[r2SCAN] CaMgPtIn in Amm2: R at λ = 450 nm = 51 %, R at λ = 550 nm = 47 %, R at λ = 633 nm = 57 %, R at λ = 650 nm = 59 %
[r2SCAN] lanthanum magnesium iridium germanide La2MgIr4Ge3 in P-4m2, tetragonal: R at λ = 450 nm = 48 %, R at λ = 550 nm = 50 %, R at λ = 633 nm = 46 %, R at λ = 650 nm = 47 %
[r2SCAN] HfRhPdPt intermetallic in Pmmm, orthorhombic: R at λ = 450 nm = 60 %, R at λ = 550 nm = 53 %, R at λ = 633 nm = 52 %, R at λ = 650 nm = 51 %
[r2SCAN] face-centered cubic K: R at λ = 450 nm = 86 %, R at λ = 550 nm = 92 %, R at λ = 633 nm = 93 %, R at λ = 650 nm = 94 %
[r2SCAN] MgPtCuAl intermetallic in F-43m, cubic: R at λ = 450 nm = 48 %, R at λ = 550 nm = 43 %, R at λ = 633 nm = 74 %, R at λ = 650 nm = 78 %
[r2SCAN] LiPd6Pt intermetallic in Fm-3m, cubic: R at λ = 450 nm = 66 %, R at λ = 550 nm = 68 %, R at λ = 633 nm = 77 %, R at λ = 650 nm = 78 %
[r2SCAN] Mg2Rh5AgB2 in P4/mbm: R at λ = 450 nm = 49 %, R at λ = 550 nm = 55 %, R at λ = 633 nm = 58 %, R at λ = 650 nm = 59 %
[r2SCAN] CaAu5In intermetallic in I-4m2, tetragonal: R at λ = 450 nm = 57 %, R at λ = 550 nm = 69 %, R at λ = 633 nm = 68 %, R at λ = 650 nm = 67 %
[r2SCAN] calcium magnesium platinum antimonide Ca2MgPt4Sb3 in P-4m2, tetragonal: R at λ = 450 nm = 37 %, R at λ = 550 nm = 49 %, R at λ = 633 nm = 48 %, R at λ = 650 nm = 49 %
[r2SCAN] FePd6Ag intermetallic in P4/mmm, tetragonal: R at λ = 450 nm = 65 %, R at λ = 550 nm = 69 %, R at λ = 633 nm = 68 %, R at λ = 650 nm = 68 %
[r2SCAN] BaZn4Ga2 intermetallic in Cmmm, orthorhombic: R at λ = 450 nm = 69 %, R at λ = 550 nm = 65 %, R at λ = 633 nm = 63 %, R at λ = 650 nm = 62 %
[r2SCAN] WRh2Ir in Ama2: R at λ = 450 nm = 65 %, R at λ = 550 nm = 62 %, R at λ = 633 nm = 61 %, R at λ = 650 nm = 61 %